DFT results

Crystal, Space group, System, Functional, Remark, Result
ordered InAs₀.₇₅Sb₀.₂₅, P3m1, -, GGA-PBEsol, "metallic, and in good metals electrons carry most of the heat; the lattice part leaves out scattering by electrons, so may be too high", lowest zone-center optical phonon frequency (negative if imaginary) 28.54 cm-1; average lattice thermal conductivity at room temperature 9.488 W/(m K); 300 K lattice thermal conductivity (LTC) transverse to the c axis 10.07 W/(m K); mean κ_lat of the monoisotopic crystal at room temperature 9.508 W/(m K)
Au₂Al₂Se₃Te, C2, under an applied pressure of 4 GPa, GGA-PBEsol, -, lowest zone-center optical phonon frequency (negative if imaginary) 46.00 cm-1